First-principles data

Ni2AuSe3 (P-3m1), Pd substituting for Ni (Pd_Ni) (6-fold site), substituted fraction x = 1/12 by r²SCAN+rVV10 -> substitution energy E_sub -0.1 eV